hexagonal Ti₃CdN₂(0001) (P6₃/mmc)
functional: r2SCAN meta-GGA
E_surf: 1.64 J m-2

TbBiO2Cl2 (P4/nmm)
functional: HSE06 hybrid DFT
remark: 4f levels left out
calculated VBM–CBM gap: 3.90 eV

Zr2TaFe8Al (R3m), (10-11) surface
functional: r2SCAN meta-GGA
r2SCAN molecular adsorption energy of NH₃: -1.01 eV

orthorhombic Sc₅Ge₂Te₂ (Cmce)
functional: r2SCAN+rVV10
elongation of the crystal's equilibrium form: 1
flatness of the Wulff construction: 1.752
area fraction of the dominant facet family in the Wulff shape: 41 %
area-averaged γ of the equilibrium crystal shape (ECS): 0.96 J m-2
E_f of a 5 nm nanoparticle: -0.946 eV per atom
equilibrium morphology sphericity: 0.89

La7YTi8Sb8O48 (P312)
functional: HSE06 hybrid DFT
calculated VBM–CBM gap: 4.74 eV

monoclinic Ti₂Tl₂O₅ (C2/m)
functional: HSE06 hybrid DFT
calculated VBM–CBM gap: 3.33 eV

tetragonal Nb₄HfSb₄(110) (I4/m)
functional: GGA-PBEsol
E_surf: 0.97 J m-2

γ-InSe (R3m)
functional: HSE06 hybrid DFT
calculated min. direct gap: 1.15 eV
calculated SOC-corrected band gap: 1.12 eV
measured: smallest direct gap = 1.35 eV (rhombohedral), band gap = 1.25 eV (γ, single crystal, 298 K, PL peak energy, exfoliated multilayer flake about 20 nm thick, photoluminescence)